With r2SCAN+rVV10, we obtain for AuSeO4 (P-1) (at 300 K) a frequency at which the normalised accumulated lattice thermal conductivity reaches 90% of 160 cm⁻¹.